Q: What does transition-state theory on RPBE//r²SCAN+rVV10 give for the ligand transfer F* + SiCl2(CH3)2 → Cl* + SiFCl(CH3)2, which hands Cl to a top Zn atom (originally bonded to 5 F) on ZnF2(110) (1.65 nm² cell) (remark: r2SCAN+rVV10 missed its lab check on barriers)?
A: The log10 of the reaction rate per free site (s⁻¹) from the gas at 1 Torr and 150 °C is -12.5, the log10 of the reaction rate per free site (s⁻¹) from the gas at 1 Torr and 250 °C is -10.1 and the log10 of the reaction rate per free site (s⁻¹) from the gas at 1 Torr and 350 °C is -8.4.

Task: estimate the r²SCAN with semicore states result for a Ga atom (bonded to 6 O at 1.89 to 2.16 Å) in amorphous In-Ga-O with In:Ga = 1:5 (sample 1, generated by quenching, no defect introduced) (remark: such values missed their lab check; a learned potential made the glass).
Answer: ⁷¹Ga C_Q -5.3 MHz

Q: What does HSE06 on r²SCAN+rVV10 geometries give for a free-standing (100) film of 2 cation layers cut from polar orthorhombic (Pca21) Hf0.5Zr0.5O2 (polar axis c, Hf and Zr in alternate planes, with 2 H2O taken up on each face per 26 Å² cell) (remark: the same calculation in r2SCAN+rVV10 missed its lab check)?
A: The surface energy per unit area (mean of both faces, relative to the crystal and free H2O at 0 K) is 0.01 J/m².

Q: What does r²SCAN+rVV10//rev-vdW-DF2 give for a layer of SiF adsorbed on the silicon-terminated (210) face of HfSi (indexed with b < c < a) (A = 1.07 nm²) (remark: not checked against measurements)?
A: The adlayer formation energy per adsorbate at 3.7 nm⁻², from HF(g), SiH₄(g) and H₂(g) is -1.52 eV, the adlayer formation energy per adsorbate at 7.5 nm⁻², from HF(g), SiH₄(g) and H₂(g) is -1.49 eV, the adlayer formation energy per adsorbate at 9.4 nm⁻², from HF(g), SiH₄(g) and H₂(g) is -1.44 eV, the adlayer formation energy per adsorbate at 11.2 nm⁻², from HF(g), SiH₄(g) and H₂(g) is -1.39 eV, the adlayer formation energy per adsorbate at 12.2 nm⁻², from HF(g), SiH₄(g) and H₂(g) is -1.35 eV and the adlayer formation energy per adsorbate at 13.1 nm⁻², from HF(g), SiH₄(g) and H₂(g) is -1.28 eV.

Task: estimate the r²SCAN+rVV10 result for an N atom (bonded to 2 C and Si, and to Mo of the surface) of intact adsorbed SiH3(NiPr2) on clean Mo(110) surface (coverage 0.89 × 10¹⁴ cm⁻²) (remark: at best metastable, as a reacted form is lower).
Answer: internuclear distance of the nitrogen-carbon bond 1.51 Å, internuclear distance of the nitrogen-silicon bond 1.85 Å, N–Mo bond length to the surface 2.43 Å and z coordinate relative to the highest non-hydrogen atom of the slab without adsorbate 2.5 Å

Task: estimate the ωB97M-V//ωB97X-D3(BJ) result for the gas-phase dissociative ionization e⁻ + GaMe2(OCH2CF3) → GaMe2⁺ + OCH2CF3 + 2 e⁻ (remark: not checked against measurements).
Answer: thermochemical threshold Eth(0 K) 10.17 eV

Q: What does r²SCAN give for La interstitial in a-InGaZnO₄ (for q = +3, averaged over cells with only the lowest-energy site of each counted) (remark: this method missed its lab check; a learned potential made the glass)?
A: The minimum interatomic distance to La is 2.30 Å.

Task: estimate the rev-vdW-DF2 result for SiF2I2 adsorbed on Si-terminated tetragonal WSi2(112).
Answer: change in zero-point energy upon adsorption 0.01 eV, Bader net charge Q_ads -0.03 e, ΔΦ upon adsorption (1 adsorbate per 1.24 nm²) 0.13 eV and maximum harmonic vibrational wavenumber of the adsorbate 908 cm⁻¹